First-principles data

Formula & Symmetry & Method & Result \\
\hline
Sr2MgNi16 intermetallic & R3m, no. 160 & r²SCAN & Ni–Ni nearest-neighbor distance 2.37 Å; Mg–Ni nearest-neighbor distance 2.38 Å; Sr–Ni nearest-neighbor distance 2.95 Å \\
PbBiIO6 & P312, no. 149 & r²SCAN & I–O nearest-neighbor distance 1.90 Å; Bi–O nearest-neighbor distance 2.35 Å; Pb–O nearest-neighbor distance 2.59 Å \\